First-principles data

Within r²SCAN, the (Nb(Hf)–O(i)) defect complex in monoclinic HfO2 in P21/c, no. 14 (charge -1, atom: Hf with 8 O at 2.04 to 2.36 Å, 2.2 Å from the defect) is found to have a ground-state partial charge on hafnium from Bader analysis of 2.65 e and a change in Hf Bader charge relative to the perfect crystal of 0.00 e.
Hf-for-W substitution in amorphous W4N (averaged over sites) was studied in r²SCAN (remark: a learned potential made the glass), where its Bader charge on the Hf atom equals 1.38 e, its Bader volume of Hf equals 12.9 Å³, its m_Hf equals 0 Bohr magnetons and its shortest Hf–X distance (X = any atom) equals 2.43 angstrom.